First-principles data

| compound | space group | case | functional | remark | result |
|---|---|---|---|---|---|
| wurtzite Zn0.67Mg0.33O with uncompensated vacancies on 4.17% of the O sites | - | stress-free, one quasi-random Zn32Mg16O46 cell | DFT-LDA | not checked against measurements | static dielectric constant perpendicular to c at fixed strain 8.06; static k value along c at fixed strain 9.03 |
| O-doped bcc Mo Σ75 (3 -4 0)/(2 -11 10) 52.2° asymmetric GB | - | lowest arrangement found, 5.37 solute atoms per nm² | RPBE | not checked against measurements; a lower structure may exist | average segregation energy per solute atom (reference: most stable site in bulk Mo, negative if bound) -2.61 eV |
| polar orthorhombic (Pca21) HfO2 with Sc on 6.25% of the cation sites and Nb on 6.25% of the cation sites | - | stress-free, one quasi-random Hf28Sc2Nb2O64 cell | DFT-LDA | - | one third of the trace of the static dielectric tensor at fixed strain 22.0; εaa(0) at fixed strain, a being the long axis 19.8; static dielectric constant along b at fixed strain 24.4; polar-axis (c) static dielectric constant, strain-clamped 21.8 |
| monoclinic (P21/c) Hf0.5Zr0.5O2 with Ga on 6.25% of the cation sites and compensating vacancies on 1.56% of the O sites | - | clamped to the polar phase's (001) plane at -1% biaxial strain, in its own lowest orientation, one quasi-random Hf15Zr15Ga2O63 cell | r2SCAN+rVV10 | - | average Bader charge of Ga 2.00 e; average Bader charge of Hf 2.71 e; average Bader charge of Zr 2.68 e; average Bader charge of O -1.35 e |
| densified amorphous SiO2 | - | reaction Si-O + H2O → Si-OH + H-O of one molecule with one Si-O bond, at one 1.61 Å bond picked as typical, with the attacked Si bonded to 4 O, and the leaving O to 2 Si at an angle of 143° to the bond | r2SCAN+rVV10 | barely checked against measurements; the glass is a bond-switching model; other bonds change too; probably about 0.2 eV too low, to judge by coupled cluster on molecules; includes the molecule's move from another atom, where it may react more easily | reaction barrier measured from the molecule's most stable state beside the bond 1.24 eV |
| diamond-cubic germanium | - | (N(Ge)–F(i)) defect complex, at the measured lattice, charge 0, atom: Ge with 1 N at 1.96 Å and 3 Ge at 2.44 to 2.54 Å, 2.0 Å from the defect | r²SCAN | - | ground-state q_Bader(Ge) 0.57 e; defect-induced change in the Bader charge on germanium 0.57 e |
| ZnInGaO4 (indium gallium zinc oxide) | R3m | Mg(In) center | r²SCAN | - | Q_Bader(Mg), q = +1 1.76 e; Q_Bader(Mg), q = -1 1.76 e |
| gas-phase reaction YCl → Y + Cl | - | - | a collision-limit estimate on PBE0-D3(BJ) | not checked against measurements | upper limit of log10 k∞ (k∞ in s⁻¹) at 200 °C -40.4; upper limit of log10 k∞ (k∞ in s⁻¹) at 300 °C -30.7; upper limit of log10 k∞ (k∞ in s⁻¹) at 400 °C -23.9 |